First-principles data

We ran PBEsol on a (112)-oriented surface of manganese iron boride (MnFe2B4) in Immm and found that its surface formation energy is 2.3 J/m².